DFT results

Q: What does TASK give for a Si dangling bond (backed by three N) with the Si replaced by Sb, near the interface of Si₃N₄ on the polar faces of Al₀.₂₅Ga₀.₇₅N (5.1 Å into the amorphous Si3N4 from interface 2, the N face, (000-1), of Al0.25Ga0.75N against Si3N4) (remark: one site in one model; one charge is only metastable; the glass itself may hold the carrier; its depth differs with its charge; the same calculation in HSE06 missed its lab check)?
A: The thermodynamic charge transition level ε(+1/0) referenced to the Al₀.₂₅Ga₀.₇₅N valence band maximum is 0.47 eV.